r2SCAN+rVV10 predicts that cubic manganese rhodium cobalt silicide MnRhCoSi (space group F-43m, no. 216) has a density of states within about 0.4 eV of the Fermi level of 0.264 states/eV per atom, a spin polarisation near the Fermi level of 87.68 % and a largest spin moment on one atom of 3.534 μB.
hybrid DFT (HSE06) gives a Hf_Zr center (6-fold site) in hexagonal zirconium aluminum nitride Zr3AlN2 (space group P63/mmc, no. 194) (1 in 24) a density of states within about 0.4 eV of the Fermi level of 0.336 states/eV per atom.
DSH predicts that tetragonal lead oxide Pb3O4 (space group P42/mbc, no. 135) has a calculated widest gap near the Fermi level of 2.718 eV and a calculated gap between filled and empty levels of 2.718 eV. Measurements on it find a band gap of 2.25 eV (red lead).
hybrid DFT (HSE06) predicts that monoclinic MnRuRh2Ga2 intermetallic (space group Cm, no. 8) has a density of states within about 0.4 eV of the Fermi level of 0.332 states/eV per atom, a spin polarisation near the Fermi level of 31.76 % and a largest spin moment on one atom of 4.191 μB.
r2SCAN+rVV10 gives Co substituting for Hg in HgO (space group P3221) (1 in 12) a lattice constant a of 3.546 Å, a lattice constant c of 8.644 Å, a mean distance from the doped site to its 2 nearest neighbours of 1.904 Å and a change in volume per atom of -3.049 %.
DFT (PBEsol) predicts that the (11-20) surface of trigonal PtNi3Al6 intermetallic (space group P3m1, no. 156) (6.1 Å film) has a work function of 4.75 eV.
DFT (PBEsol) gives a Hg_Al center in tetragonal silver cadmium aluminum sulfide AgCd2AlS4 (space group I-42m, no. 121) (1 in 4) a substitution energy of 3.40 eV.
hybrid DFT (HSE06) predicts that the (100) surface of BaSr8Ca4 (space group I4/m) (22.1 Å film) has a work function of 2.58 eV.
LAK predicts that rhombohedral sodium yttrium silver iodide Na2YAgI6 (space group R3, no. 146) has a calculated widest gap near the Fermi level of 3.498 eV and a calculated gap between filled and empty levels of 3.498 eV.
DFT (r2SCAN) gives an In_Au center in tetragonal calcium palladium gold silicide Ca2Pd3AuSi4 (space group P-4m2, no. 115) (1 in 4) a lattice constant a of 4.237 Å, a lattice constant c of 9.948 Å, a mean distance from the doped site to its 4 nearest neighbours of 2.625 Å and a change in volume per atom of 0.774 %.
DFT (PBEsol) predicts that a (100) slab of magnesium tantalum nitride Mg2TaN3 (about 10 Å thick ({11-20} on the underlying hexagonal axes), with Ca for the outermost Mg) has an ionization energy of 3.02 eV.
DFT (LDA) gives As substituting for Se in Hg3ZnS2Se2 (space group Pmm2) (1 in 8) a substitution energy of 1.30 eV.